At the DFT (r2SCAN) level, Zn3WN4 (space group I-42m, tetragonal) shows an electronic dielectric constant of 6.46, an ionic dielectric constant of 6.16, a n of 2.54, a linear birefringence of 0.014, a reflectivity below the band gap of 0.190 and a high-frequency polarizability α_∞ of 15.0 Å³ per formula unit.
According to DFT (r2SCAN), CaTiTeO6 (space group P-31c) (at 300 K) has an ω at 50% κ_ph accumulation (100 nm grains) of 86 1/cm and an ω at 90% κ_ph accumulation (100 nm grains) of 222 1/cm.
According to DFT (r2SCAN), YAlTeO6 (space group P-31c) (at 300 K) has an ω at 50% κ_ph accumulation (100 nm grains) of 103 1/cm and an ω at 90% κ_ph accumulation (100 nm grains) of 260 1/cm.
According to r2SCAN + SOC, free carriers (electrons) in wurtzite MgSe (space group P63mc, hexagonal) has a 300 K Seebeck coefficient when doped to 1e+18 carriers per cubic centimeter of -299 μV K⁻¹, a 300 K Seebeck coefficient when doped to 1e+19 carriers per cubic centimeter of -125 μV K⁻¹ and a 300 K Seebeck coefficient when doped to 1e+20 carriers per cubic centimeter of -33 μV K⁻¹.